DFT results

- monoclinic HfO2 (P21/c), Ta on Hf's site, net spin 0 μB at charge +1 and 1 μB at charge 0: DFT-HSE06 (remark: such barriers missed their lab check, and real ones can be far lower) electron capture barrier from Marcus theory (initial charge state +1) 0.02 eV